With LAK on r²SCAN geometries, we obtain for an O atom (bonded to 1 In and 2 Ga at 1.82 to 2.21 Å) in reduced-density amorphous InGaZnO4 (ρ = 5.53 g cm⁻³) (defect-free, quenched sample 7) (remark: such values missed their lab check; a learned potential made the glass) a NQCC C_Q for ¹⁷O of 5.12 MHz.